DFT results

Crystal, Space group, Functional, Result
Nd₂Mo₂O₇, I4₁/a, r2SCAN+U, average atomic basin volume of neodymium from Bader analysis 16.0 Å^3; average atomic basin volume of molybdenum from Bader analysis 11.0 Å^3; average atomic basin volume of oxygen from Bader analysis 13.1 Å^3
Cs₄U₃Si₄O₁₇, Cm, r2SCAN+U, average atomic basin volume of cesium from Bader analysis 36.1 Å^3; average atomic basin volume of uranium from Bader analysis 16.3 Å^3; average atomic basin volume of silicon from Bader analysis 2.8 Å^3; average atomic basin volume of oxygen from Bader analysis 17.2 Å^3